r2SCAN ΔSCF on HSE06 geometries gives a Ge atom (bonded to 1 Si at 2.40 Å and 2 Ge at 2.44 to 2.58 Å; 2.1 Å from the defect's centre; 6.3 Å into the Si0.5Ge0.5 from the interface) at a Si vacancy (charge 0; 4.9 Å into the Si0.5Ge0.5 from the interface) in a stack of pseudomorphic Si0.5Ge0.5 on Si(001) (remark: atoms' shifts narrowly missed their lab check; one small model of the interface) a ΔE$_B$(Ge 2p) relative to the same atom in the defect-free system of -0.17 eV.

r2SCAN ΔSCF on HSE06 geometries gives a Ge atom (bonded to 3 Si at 2.42 to 2.71 Å and 1 Ge at 2.44 Å; 3.5 Å from the defect's centre; 6.5 Å into the Si0.75Ge0.25 from the other interface) at a Si vacancy (charge -2; 8.9 Å into the Si0.75Ge0.25 from the interface) in a stack of SiO$_2$ on Si$_{0.75}$Ge$_{0.25}$(001) biaxially strained to the Si lattice constant (remark: atoms' shifts narrowly missed their lab check; one small model of the interface; the alloy is an ordered stand-in) a Ge 2p XPS chemical shift relative to the average binding energy inside defect-free Si$_{0.75}$Ge$_{0.25}$ of -0.95 eV.